Crystal  Symmetry  Method  Calculated band gap [eV]
CuSbPCl  P3m1  r2SCANh  1.08